{"formula": "In₅NP₄", "sg": "#44", "xc": "GFN1-xTB (tight binding)", "elastic Debye temperature [K]": 264.5}
{"formula": "B₈P₅Sb₃", "sg": "#6", "xc": "PET-OMAD-S (machine-learned potential)", "elastic Debye temperature [K]": 662.4}
{"formula": "Cu₃Ru₃W₂", "sg": "#38", "xc": "DFT-PBEsol", "elastic Debye temperature [K]": 408.0}
{"formula": "HfSnSi2O8", "sg": "I-4m2", "xc": "DFT-PBEsol", "elastic Debye temperature [K]": 600.1}
{"formula": "ZrGaIn2", "sg": "I4/mmm", "xc": "hybrid DFT (HSE06)", "elastic Debye temperature [K]": 346.1}
{"formula": "MoY₂O₂", "sg": "#139", "xc": "hybrid DFT (HSE06)", "remark": "not the ground state", "elastic Debye temperature [K]": 346.9}
{"formula": "AuYSi", "sg": "#187", "xc": "DFT-PBEsol", "elastic Debye temperature [K]": 286.9}
{"formula": "SrRbH₂F", "sg": "#123", "xc": "DFT-PBEsol", "elastic Debye temperature [K]": 278.7}
{"formula": "ordered AlAs₀.₂Sb₀.₈", "sg": "#8", "xc": "PET-MAD-S 1.6+D3(BJ) (machine-learned potential)", "elastic Debye temperature [K]": 292.9}
{"formula": "CuLa₂Ca", "sg": "#99", "xc": "DFT-PBEsol", "elastic Debye temperature [K]": 203.5}
{"formula": "Ga₂ScZr₆P₃", "sg": "#12", "xc": "hybrid DFT (HSE06)", "elastic Debye temperature [K]": 278.9}
{"formula": "ordered CaSe₀.₂S₀.₆Te₀.₂", "sg": "#8", "xc": "DFT-PBEsol", "elastic Debye temperature [K]": 366.8, "hole mass (harmonic mean over directions) [m_e]": 0.465}
{"formula": "Cs₅F₄Cl", "sg": "#12", "xc": "DFT-PBEsol", "elastic Debye temperature [K]": 150.2}
{"formula": "Zn₃CaO₄", "sg": "#38", "xc": "DFT-PBEsol", "elastic Debye temperature [K]": 321.7}
{"formula": "VMo₂ZrSi₄", "sg": "#25", "xc": "DFT-PBEsol", "elastic Debye temperature [K]": 417.5}
{"formula": "ordered Cd₀.₆Zn₀.₄Se₀.₂Te₀.₈", "sg": "#119", "xc": "DFT-PBEsol", "elastic Debye temperature [K]": 184.4}
{"formula": "In₂Ga₂N₃As", "sg": "#8", "xc": "PET-OMat-S (machine-learned potential)", "elastic Debye temperature [K]": 342.6}
{"formula": "Ca₂SrAs₂", "sg": "#164", "xc": "DFT-PBEsol", "elastic Debye temperature [K]": 264.3}
{"formula": "hcp thallium", "xc": "DFT-PBEsol", "elastic Debye temperature [K]": 80.60, "experiment": "Debye temperature 94 K (295 K)"}
{"formula": "ordered TiRhAs₀.₅P₀.₅", "sg": "#115", "xc": "DFT-PBEsol", "elastic Debye temperature [K]": 393.4}
{"formula": "Cs3KLi2P2", "sg": "Pm", "xc": "DFT-PBEsol", "elastic Debye temperature [K]": 142.5}
{"formula": "PbV₅", "sg": "#65", "xc": "DFT-PBEsol", "elastic Debye temperature [K]": 390.6}
{"formula": "Mo₅Nb", "sg": "#65", "xc": "DFT-PBEsol", "elastic Debye temperature [K]": 447.8}
{"formula": "IrCu", "sg": "P4/nmm", "xc": "DFT-PBEsol", "elastic Debye temperature [K]": 375.6}
{"formula": "K₂TlCsI₄", "sg": "#10", "xc": "DFT (LDA)", "elastic Debye temperature [K]": 118.6}
{"formula": "Cs2CoClF5", "sg": "I4mm", "xc": "DFT-PBEsol", "remark": "doubtful", "elastic Debye temperature [K]": 158.2}
{"formula": "RbKTl2Ag4Te4", "sg": "C2/m", "xc": "DFT-PBEsol", "elastic Debye temperature [K]": 155.9}
{"formula": "GaNaS₂", "sg": "#164", "xc": "DFT-PBEsol", "elastic Debye temperature [K]": 382.7}
{"formula": "TlPbI3", "sg": "R-3", "xc": "HISS", "elastic Debye temperature [K]": 68.76}
{"formula": "Sc₂MgO₄", "sg": "#160", "xc": "DFT-PBEsol", "elastic Debye temperature [K]": 636.6}
{"formula": "TiSi₃C₄", "sg": "#38", "xc": "GFN1-xTB (tight binding)", "elastic Debye temperature [K]": 795.7}
{"formula": "AlZn₂Ti", "sg": "#123", "xc": "hybrid DFT (HSE06)", "elastic Debye temperature [K]": 492.0}